[PBE+D3(BJ)] tetragonal bismuth(V) fluoride [I4/m]: min. optical phonon freq. at Γ (imag. as negative) = 88.39 cm-1, mean high-frequency relative permittivity = 2.580, n_∞ (orientational average) = 1.606, optical anisotropy Δn (n_e − n_o) = 0.060
[DFT-r2SCAN] cubic Ru2FeBi [Fm-3m]: min. optical phonon freq. at Γ (imag. as negative) = 172.7 cm-1
[PET-OMAD-S (machine-learned potential)] Mg2Cd2S3Se [Cmmm]: min. optical phonon freq. at Γ (imag. as negative) = 56.06 cm-1
[DFT-PBE] Sn3SeTe2 [P-3m1], at 8 GPa: min. optical phonon freq. at Γ (imag. as negative) = 70.28 cm-1